DFT results

(11-20) GaO3Sc surface (R3c), 10.3 Å thick
functional: DFT (r2SCAN)
remark: doubtful: it includes the strain energy of another functional's geometry
γ_surf: 1.48 J/m^2

(110) zinc blende gallium phosphide surface (F-43m), 11.7 Å thick
functional: DFT (PBEsol)
γ_surf: 0.87 J/m^2
measured: surface energy 1.9 J/m² (zinc-blende, (110) face)